We ran r²SCAN on SnZrHfSiO8 [I-4m2] (1 + 1 superlattice) (remark: doubtful) and found that its hole effective mass (harmonic mean over directions) is 3.655 m_e. We ran LDA on MoWS3Se [P3m1] (2 + 2 superlattice) and found that its hole effective mass (harmonic mean over directions) is 0.777 m_e. We ran PBE+D3(BJ) on Al2AsPS4Se4 [P-4] (2 + 2 superlattice) and found that its hole effective mass (harmonic mean over directions) is 0.898 m_e. We ran mBJ on AlScLa2O6 [P4/mmm] (1 + 1 superlattice) (remark: doubtful) and found that its hole effective mass (harmonic mean over directions) is 0.824 m_e.